Simulation summary

Task: estimate the r²SCAN result for a tantalum dopant on a tungsten site in orthorhombic HfWO4 (Cmmm) (substitution level 1/4).
Answer: a-axis lattice constant 6.779 Å, length of lattice vector b 6.974 Å, c-axis lattice parameter 3.048 Å, mean dopant-site bond length (CN = 6) 2.021 Å and ΔV_atom/V_atom 0.748 %

Q: What does HSE give for an atomically thin sheet of ordered Al0.5Ga0.5Se0.5S0.5 (remark: doubtful)?
A: The electron affinity χ is 3.60 eV.